Calculated properties

Formula & Symmetry & System & Theory & Remark & Highest optical phonon frequency at Γ [cm^-1] \\
\hline
Cd2 Mg1 Mo1 O6 & I4/m & at the lattice parameters of Sr2MgMoO6 & DFT-PBE & without LO-TO splitting & 723 \\